{"compound": "tetragonal YRuIrSi2", "space_group": "I-4m2, no. 119", "method": "DFT (r2SCAN)", "density of states within about 0.4 eV of the Fermi energy [states/eV per atom]": 0.320}
{"compound": "tetragonal WTi3C4", "space_group": "I4/mmm, no. 139", "method": "r2SCAN+SOC", "density of states within about 0.4 eV of the Fermi energy [states/eV per atom]": 0.283}